Calculated properties

| formula | functional | remark | result |
|---|---|---|---|
| single In atom adsorbed on monolayer MoTe2 | transition-state theory on r2SCAN+rVV10 | this method missed its lab check on barriers; only a scale, as the barrier is under 3 kT | hopping rate per path in the easiest direction at 400 °C 1.2e+11 s⁻¹ |
| one Pd adatom on H-terminated Ru(0001) with H in every fcc hollow | transition-state theory on rev-vdW-DF2 with r2SCAN+rVV10's prefactor | the same calculation in r2SCAN+rVV10 missed its lab check on barriers | hopping rate per path in the easiest direction at 25 °C 6.3e+06 s⁻¹; hopping rate per path in the easiest direction at 100 °C 7.6e+07 s⁻¹; hopping rate per path in the easiest direction at 250 °C 1.3e+09 s⁻¹; hopping rate per path in the easiest direction at 400 °C 6.4e+09 s⁻¹ |
| one chromium atom adsorbed on a 1T-phase PtSe2 monolayer | transition-state theory on HSE06//r2SCAN+rVV10 with r2SCAN+rVV10's prefactor | the same calculation in r2SCAN+rVV10 missed its lab check on barriers; the program warned about an electronic state; may depend on the cell and k-mesh; assumes that the spin changes freely along the path; only a scale, as the barrier is under 3 kT | hopping rate per path in the easiest direction at 25 °C 5.6e+11 s⁻¹; hopping rate per path in the easiest direction at 100 °C 8.1e+11 s⁻¹; hopping rate per path in the easiest direction at 250 °C 1.2e+12 s⁻¹; hopping rate per path in the easiest direction at 400 °C 1.6e+12 s⁻¹ |
| lone Pb atom adsorbed on H-covered Si(100)-2×1 (two H per dimer, one on each Si atom) | transition-state theory on rev-vdW-DF2 | the same calculation in r2SCAN+rVV10 missed its lab check on barriers; the saddle is unconfirmed; assumes that the spin changes freely along the path; the prefactor is assumed, and may be tenfold off | hopping rate per path in the easiest direction at 25 °C 1.7e-13 s⁻¹; hopping rate per path in the easiest direction at 100 °C 2.9e-08 s⁻¹; hopping rate per path in the easiest direction at 250 °C 0.030 s⁻¹; hopping rate per path in the easiest direction at 400 °C 67 s⁻¹ |
| Y adatom on Cu(100) | transition-state theory on r2SCAN+rVV10 | this method missed its lab check on barriers | hopping rate per path in the easiest direction at 25 °C 4.4e+07 s⁻¹; hopping rate per path in the easiest direction at 100 °C 3.7e+08 s⁻¹; hopping rate per path in the easiest direction at 250 °C 4.3e+09 s⁻¹; hopping rate per path in the easiest direction at 400 °C 1.6e+10 s⁻¹ |
| one Ag adatom on the Rh(111) surface biaxially compressed by 3% | transition-state theory on PBEsol | not checked against measurements | hopping rate per path in the easiest direction at 25 °C 6e+10 s⁻¹ |
| a single Mo adatom on Al(111) with Mg in a quarter of its top layer | transition-state theory on PBEsol with r2SCAN+rVV10's prefactor | not checked against measurements; the adatom is metastable, as it's lower once it enters or rearranges the surface; functionals disagree on its spin; the added element's arrangement is assumed | hopping rate per path in the easiest direction at 25 °C 46 s⁻¹; hopping rate per path in the easiest direction at 100 °C 6800 s⁻¹; hopping rate per path in the easiest direction at 250 °C 2e+06 s⁻¹; hopping rate per path in the easiest direction at 400 °C 4.8e+07 s⁻¹ |
| a single W adatom on Ta(110) with Ir in a quarter of its top layer | transition-state theory on r2SCAN+rVV10 | not checked against measurements; the added element's arrangement is assumed | hopping rate per path in the easiest direction at 25 °C 1e-20 s⁻¹; hopping rate per path in the easiest direction at 100 °C 3.6e-14 s⁻¹; hopping rate per path in the easiest direction at 250 °C 1.1e-06 s⁻¹; hopping rate per path in the easiest direction at 400 °C 0.015 s⁻¹ |
| isolated Ti adatom on Pt(111) under 3% biaxial tensile strain | transition-state theory on PBEsol | not checked against measurements | hopping rate per path in the easiest direction at 25 °C 1.2e+06 s⁻¹; hopping rate per path in the easiest direction at 100 °C 2.5e+07 s⁻¹; hopping rate per path in the easiest direction at 250 °C 8e+08 s⁻¹; hopping rate per path in the easiest direction at 400 °C 5.5e+09 s⁻¹ |